Q: What does r2SCAN+U give for triclinic CuMgSnVO₆ (space group P1̄)?
A: The net magnetic moment μ is 0.00 μ_B/atom.

Task: estimate the r2SCAN+rVV10 result for tetragonal mercury cadmium sulfide HgCd₄S₅ (space group I4̄).
Answer: net magnetic moment μ 0.00 μ_B/atom

Task: estimate the r2SCAN+rVV10 result for orthorhombic InCr₂BS₆ (space group Pnma) (remark: the magnetic order is undecided).
Answer: net magnetic moment μ 0.60 μ_B/atom

Q: What does r2SCAN+rVV10 give for triclinic In₂SiS₅ (space group P1̄)?
A: The net magnetic moment μ is 0.00 μ_B/atom.

Task: estimate the DFT-r2SCAN result for tetragonal Ti-Nb-Mn compound Ti₃Nb₂Mn₅ (space group P4/mmm).
Answer: net magnetic moment μ 0.24 μ_B/atom

Task: estimate the DFT-r2SCAN result for tetragonal barium gadolinium oxide BaGdO (space group I4/mmm).
Answer: net magnetic moment μ 0.12 μ_B/atom

Task: estimate the DFT-r2SCAN result for RuSi2O6 (space group P21/c).
Answer: net magnetic moment μ 0.00 μ_B/atom

Q: What does DFT-HSE06 give for cubic perovskite potassium nickel trifluoride?
A: The net magnetic moment μ is 0.00 μ_B/atom.

Task: estimate the DFT-r2SCAN result for tetragonal niobium(III) oxide (space group P4).
Answer: net magnetic moment μ 0.00 μ_B/atom

Task: estimate the r2SCAN+U result for SrFe5OsO11 (space group P-3m1).
Answer: net magnetic moment μ 0.39 μ_B/atom

Q: What does DFT-r2SCAN give for TiTa2AgZnSn2Ge (space group P4)?
A: The net magnetic moment μ is 0.03 μ_B/atom.

Q: What does r2SCAN+rVV10 give for rhombohedral lithium calcium copper telluride Li₃CaCuTe₃ (space group R3m)?
A: The net magnetic moment μ is 0.00 μ_B/atom.

Task: estimate the DFT-r2SCAN result for monoclinic CaBi₂SiO₆ (space group C2/c).
Answer: net magnetic moment μ 0.00 μ_B/atom

Task: estimate the r2SCAN+rVV10 result for monoclinic magnesium scandium selenide Mg₂Sc₂Se₅ (space group C2/m).
Answer: net magnetic moment μ 0.00 μ_B/atom

Task: estimate the DFT-r2SCAN result for orthorhombic vanadium manganese carbide VMnC (space group Pmn2₁).
Answer: net magnetic moment μ 0.00 μ_B/atom

Task: estimate the r2SCAN+rVV10 result for trigonal Si₂CO₂ (space group P3).
Answer: net magnetic moment μ 0.00 μ_B/atom

Q: What does r2SCAN+rVV10 give for monoclinic chromium ruthenium antimonide Cr₂RuSb₆ (space group P2₁/c)?
A: The net magnetic moment μ is 0.00 μ_B/atom.

Task: estimate the DFT-r2SCAN result for monoclinic AuSbO₄ (space group P2₁/m).
Answer: net magnetic moment μ 0.00 μ_B/atom

Q: What does DFT-r2SCAN give for trigonal Li-Pd-Ga compound Li₃Pd₂Ga₄ (space group P3̄m1)?
A: The net magnetic moment μ is 0.00 μ_B/atom.

Task: estimate the DFT-r2SCAN result for TaWCo4B2 (space group Amm2).
Answer: net magnetic moment μ 0.00 μ_B/atom

Q: What does DFT-r2SCAN give for Zr5Ga2Sb2 (space group Cmce)?
A: The net magnetic moment μ is 0.00 μ_B/atom.

Q: What does DFT-r2SCAN give for tetragonal Be₂SnSiAs₄ (space group I4̄)?
A: The net magnetic moment μ is 0.00 μ_B/atom.

Q: What does DFT-r2SCAN give for monoclinic aluminum boride Al₃B₂ (space group P2/m)?
A: The net magnetic moment μ is 0.00 μ_B/atom.

Task: estimate the DFT-r2SCAN result for hexagonal Mg₃SbN (space group P6₃/mmc).
Answer: net magnetic moment μ 0.00 μ_B/atom

Q: What does DFT-r2SCAN give for monoclinic aluminum boride AlB₈ (space group Pm)?
A: The net magnetic moment μ is 0.00 μ_B/atom.

Task: estimate the r2SCAN+rVV10 result for cubic PbGeTe₂ (space group Fd3̄m).
Answer: net magnetic moment μ 0.00 μ_B/atom

Q: What does DFT-r2SCAN give for orthorhombic copper gold germanide CuAuGe (space group Pmm2)?
A: The net magnetic moment μ is 0.00 μ_B/atom.

Q: What does DFT-r2SCAN give for FeB-type YPt (space group Pnma)?
A: The net magnetic moment μ is 0.00 μ_B/atom.

Q: What does r2SCAN+rVV10 give for WZ indium arsenide?
A: The net magnetic moment μ is 0.00 μ_B/atom.

Q: What does DFT-r2SCAN give for cubic magnesium molybdenum oxide MgMo₂O₄ (space group Fd3̄m)?
A: The net magnetic moment μ is 0.00 μ_B/atom.

Task: estimate the DFT-r2SCAN result for hexagonal Mg-Co-Zn compound MgCo₃Zn₂ (space group P6/mmm) (remark: the magnetic order is undecided).
Answer: net magnetic moment μ 0.83 μ_B/atom

Q: What does r2SCAN+rVV10 give for monoclinic Al₅As₄P (space group C2)?
A: The net magnetic moment μ is 0.00 μ_B/atom.